DFT results

crystal	space group	functional	remark	result
Ba$_3$InSe$_4$Cl	I4/mcm, #140	r2SCAN+rVV10	without LO-TO splitting	maximum zone-center phonon frequency (no LO-TO splitting) 243 cm⁻¹
CrF$_5$	Pbcm, #57	r2SCAN+U+rVV10	without LO-TO splitting	maximum zone-center phonon frequency (no LO-TO splitting) 837 cm⁻¹
Al$_5$C$_3$N	P6$_3$mc, #186	DFT (r2SCAN)	-	rms vibrational amplitude of aluminum along a single axis at T = 298 K 0.062 Å; rms vibrational amplitude of carbon along a single axis at T = 298 K 0.061 Å; rms vibrational amplitude of nitrogen along a single axis at T = 298 K 0.063 Å
AgCd$_2$InSe$_4$	I$\bar{4}$2m, #121	HSE06+SOC	-	thermopower S (undoped, T = 600 K) -719 μV/K; thermopower S (undoped, T = 900 K) -476 μV/K
La(H$_2$PO$_2$)$_3$·H$_2$O	P$\bar{1}$, #2	r2SCAN and r2SCAN+rVV10	-	highest polar LO phonon frequency 3535 cm⁻¹
Cu$_2$ZnSnSeS$_3$	P1, #1	r2SCAN+SOC	The undoped crystal's own electrons and holes change the coefficient by 10 μV/K or more up to 10¹⁹ per cm³ at 600 K and up to 10¹⁹ at 900 K, and the second set's often at heavier doping and lower temperature too. Those values, of which some even have their sign reversed, hang on the gap, and on giving electrons and holes the same relaxation time. r2SCAN usually makes a gap too narrow. HSE06 gives these bands a gap of 1.16 eV	thermopower S (undoped, T = 300 K) -450 μV/K; thermopower S (undoped, T = 600 K) -210 μV/K; thermopower S (undoped, T = 900 K) -134 μV/K
Cu$_2$ZnGeTe$_2$S$_2$	C2, #5	r2SCAN+SOC	The undoped crystal's own electrons and holes change the coefficient by 10 μV/K or more up to 10¹⁹ per cm³ at 600 K and up to 10²⁰ at 900 K, and the second set's often at heavier doping and lower temperature too. Those values, of which some even have their sign reversed, hang on the gap, and on giving electrons and holes the same relaxation time. r2SCAN usually makes a gap too narrow. HSE06 gives these bands a gap of 0.93 eV	σ/τ (undoped, best-conducting axis, 300 K) 0.0026 ×10¹⁸ per Ω m s; σ/τ (undoped, best-conducting axis, 600 K) 0.21 ×10¹⁸ per Ω m s; σ/τ (undoped, best-conducting axis, 900 K) 1.3 ×10¹⁸ per Ω m s; σ/τ (no doping, second principal direction, T = 300 K) 0.0025 ×10¹⁸ per Ω m s; σ/τ (no doping, second principal direction, T = 600 K) 0.21 ×10¹⁸ per Ω m s; σ/τ (no doping, second principal direction, T = 900 K) 1.2 ×10¹⁸ per Ω m s
AgMg$_2$WO$_6$	P1, #1	DFT (r2SCAN)	-	vibrational free energy F$_{vib}$ at T = 50 K 66 meV atom⁻¹; vibrational free energy F$_{vib}$ at T = 100 K 64 meV atom⁻¹; vibrational free energy F$_{vib}$ at T = 200 K 55 meV atom⁻¹; vibrational free energy F$_{vib}$ at T = 298 K 39 meV atom⁻¹; vibrational free energy F$_{vib}$ at T = 600 K -48 meV atom⁻¹; vibrational free energy F$_{vib}$ at T = 1000 K -218 meV atom⁻¹